Computed values

1. triclinic NaCu₂NiCl₆ (P1̄, No. 2): r2SCAN+U energy above hull 38 meV/atom, density 3.25 g/cm³
2. tetragonal Fr₄Ca₃Br₁₀ (I4/mmm, No. 139): r2SCAN+rVV10 energy above hull 2 meV/atom, density 4.60 g/cm³, formation energy with spin-orbit coupling -2.205 eV/atom
3. triclinic RbCuHF₆ (P1, No. 1): r2SCAN energy above hull 39 meV/atom, cohesive energy 3.17 eV/atom, density 3.35 g/cm³
4. Rb2GaPu3O12 (C2/m): r2SCAN+U energy above hull 117 meV/atom, density 6.34 g/cm³